Calculated properties

| compound | space group | case | functional | remark | result |
|---|---|---|---|---|---|
| dimerized (100) face of Si₀.₅Ge₀.₅ (2×1 reconstruction, every dimer atom singly H-terminated) | - | reaction Ge-H* + SiH2Cl2 → Ge-Cl* + SiH3Cl, 1.22 nm² surface unit cell | r2SCAN+rVV10 | this method missed its lab check on barriers; one random arrangement of the alloy | Ea from the adsorbed state 1.36 eV; ETS − E(separated reactants) 1.06 eV |
| 2H-aluminium nitride | - | oxygen in an interstitial position (Oᵢ), charge state 0, 1×10²⁰ defects per cm³ | PBEsol (partly with r2SCAN force constants) + T-matrix and Boltzmann transport | the same calculation in r2SCAN missed its lab check | average phonon-defect scattering rate at 2 THz 0.53 ns⁻¹; average phonon-defect scattering rate at 3 THz 3.5 ns⁻¹; average phonon-defect scattering rate at 4 THz 23 ns⁻¹; average phonon-defect scattering rate at 6 THz 110 ns⁻¹; average phonon-defect scattering rate at 8 THz 91 ns⁻¹; average phonon-defect scattering rate at 12 THz 52 ns⁻¹ |
| EtCp* → cyclo[C(CHCH₃)CHCHCHCH]* + H* on Ir(111) | - | - | rev-vdW-DF2 | this method missed its lab check | activation energy from the adsorbed reactant 0.42 eV |
| diamond (carbon) | - | boron–vacancy pair (V_{C}–B_{C}), at the energy minimum of the migration path | r²SCAN | the pair may not be bound; this method missed its lab check | ΔV_rel (q = -2, EF = EV) 1.1 Å³; relaxation volume in charge state -2 with the Fermi level at the conduction band minimum -0.5 Å³ |
| amorphous indium gallium zinc oxide with an atomic ratio of In:Ga:Zn = 4:1:1 | - | In atom (bonded to 6 O; 3.87 Å from the defect) at an O vacancy (charge 0; the missing O was bonded to 3 In; nearest metals In at 1.5 Å, In at 1.9 Å, In at 2.9 Å, In at 3.5 Å and In at 3.7 Å) | r²SCAN | not checked against measurements; a learned potential made the glass; the structure isn't a minimum in HSE06; with the core hole its sign may differ | In 1s XPS binding energy shift (initial-state approximation) referenced to the mean of all In sites in the defect-free film -0.31 eV; initial-state ΔBE(In 1s) vs. the same atom without the defect 0.03 eV |
| gas-phase reaction Al(CH3)2Cl → Al(CH3)Cl + CH3 | - | - | a collision-limit estimate on CCSD(T)//PBE0-D3(BJ) with Lindemann falloff | not checked against measurements | log10(k_max / s⁻¹) at 300 °C in 100 Pa N₂, with k_max an upper bound on the rate constant -13.8 |
| clean TiN(100) vs. a-Al₂O₃ with 7.2 OH/nm² | - | initial uptake of bis(ethylbenzene)molybdenum after the inhibitor 3-hexyne (100 Pa; a full layer wherever it stays), precursor pressure of 10 Pa | transition-state theory on rev-vdW-DF2//r2SCAN+rVV10 (no better than guessing on published processes) | this method missed its lab check on sticking probabilities; first steps on ideal surfaces, not a film's selectivity; one patch of a glass that a learned potential made; the slab has a lower form; this approach missed its lab check on selectivity; uptake on Al2O3 may be too low; uptake on TiN(100) may be too low | log10(rate on TiN(100) / rate on Al₂O₃) at 150 °C 5.6 |
| Mo₂SbS₂ | P2₁/m | r2SCAN-optimized geometry with lattice parameters b < a < c | r2SCAN + spin-orbit coupling + Boltzmann transport with a constant mean free path | the same calculation in r2SCAN missed its lab check; so anisotropic that a polycrystal's value can lie far from the mean | apparent Hall density at T = 295 K based on the magnitude of the average RH 1.46 ×10²² cm⁻³; 295 K Hall mobility per nm of MFP 1.52 cm²/(V s) |
| SiI₂N(C(CH₃)(NCH(CH₃)₂))(CH(CH₃)₂)* → iPr-amd* + SiI₂* on the Si-terminated NiSi₂(111) surface | - | iPr-amd: N,N'-diisopropylacetamidinate | optB88-vdW//rev-vdW-DF2 | the same calculation in rev-vdW-DF2 missed its lab check; a reactant or product has no intact minimum; further bonds break past the saddle | activation energy from the adsorbed reactant 0.72 eV |
| bare (001) surface of C54-TiSi₂ | - | Cl atom (bonded to B, and to Ti of the surface; one of 3 alike) of intact adsorbed BCl3, surface coverage 0.64 nm⁻² | PBEsol ΔSCF on r2SCAN+rVV10 geometries | not checked against measurements; the thin slab distorts; the surface is metastable, as it has a lower form | Cl 2p3/2 CLS vs. B-bonded Cl in gas-phase BCl₃ (WF of the adsorbate-free surface added) -3.04 eV |
| β-trisilicon tetranitride | - | carbon–boron complex (C_{N}–B_{Si}), charge +2, C1 symmetry, local vibrational mode: the 3rd highest of 3 | r²SCAN | may lie within the host's longitudinal optical band | ω_harm 1139 1/cm; harmonic vibrational frequency with the defect's ¹¹B replaced by ¹⁰B 1154 1/cm |
| the aqueous cleavage of the Si-O bond of Si(OH)3-OSi(OH)3 (a cluster model of SiO2) by acid hydrolysis with H3O⁺ | - | 2 further explicit waters, etchant at 1 mol/L, associative path | B3LYP-D4/C-PCM | this method missed its lab check; probably too high, as the hydronium must stay beside the bond | rise in G at 25 °C evaluated between the same two points as the ωB97M-V barrier 89.7 kJ/mol |
| diamond cubic elemental silicon | - | platinum–boron complex (Pt_{Si}–B_{Si}), charge -1, Cs symmetry, local vibrational mode: the 3rd highest of 3 | r²SCAN | less sure, as it changed much in a smaller cell | ω_harm 536 1/cm; harmonic vibrational frequency with the defect's ¹¹B replaced by ¹⁰B 558 1/cm |
| the reaction SiBrI2* → SiI2* + Br* on Si-terminated tetragonal WSi2(112) | - | - | r2SCAN+rVV10//rev-vdW-DF2 | the same calculation in rev-vdW-DF2 missed its lab check; the saddle has no imaginary mode on a rigid slab | activation energy from the adsorbed reactant 0.11 eV |
| monoclinic ZrO2 | P21/c | vacancy of Zr, charge -1, spin 1/2, about C1 symmetry, nucleus: O with 3 Zr at 2.06 to 2.11 Å, 2.89 Å from the atom with the most spin | HSE06 | the state is in doubt | isotropic ¹⁷O HFCC -3.40 MHz; ¹⁷O anisotropic HFCC A_aniso (A∥ = A_iso + 2A_aniso) -2.37 MHz; nuclear quadrupole coupling constant of ¹⁷O 0.69 MHz; quadrupolar asymmetry parameter ηQ 0.63; Voronoi atomic spin population ρ 0.012 electrons; atomic p spin population ρp (PAW sphere) 0.010 electrons |
| dissociation of adsorbed SiBrCH₃ into adsorbed CH₃ and SiBr on the Si-terminated Mo₃Si(110) surface | - | - | rev-vdW-DF2 | - | C-Si bond length in the transition state (breaking bond) 2.63 angstrom; magnitude of the TS imaginary frequency with the slab atoms held fixed 77 1/cm; Bader charge on the adsorbate in the transition state (net) -0.35 e; ZPE difference between transition state and initial state -0.02 eV |